With r2SCAN+rVV10, we obtain for initially clean Al(110) after adsorption of 13.3 F atoms per nm² (cell area 0.90 nm²) (remark: a rebuilt layer, which a real surface needn't reach; this method missed its lab check on level shifts) a Φ of 4.95 eV and a change in work function from the unmodified surface of 0.78 eV.
Calculations on a Co_Ga center in monoclinic gallium oxide (charge -1, spin 3/2, on the Ga site with 6 O at a mean 2.00 Å, about Cs symmetry, nucleus: O with 3 Ga at 1.84 to 2.03 Å and 1 Co at 2.09 Å, 2.09 Å from the atom with the most spin, mean of 3 alike) with HSE06 yield a principal component of A(¹⁷O) with the smallest absolute value of -9.19 MHz, a principal component of A(¹⁷O) with the second-largest magnitude of -9.64 MHz, a ¹⁷O HFC principal value Aii (greatest in magnitude) of -16.8 MHz and a core spin-polarisation contribution to A_iso(¹⁷O) of 1.33 MHz.